Simulation summary

With OFR2, we obtain for MnNi7 (Fm-3m) (at 16 GPa) a DOS within ~0.2 eV of E_F of 1.031 states/eV per atom, a spin polarization ratio near the Fermi energy of -54.19 % and a largest atomic spin magnetic moment of 3.223 Bohr magnetons.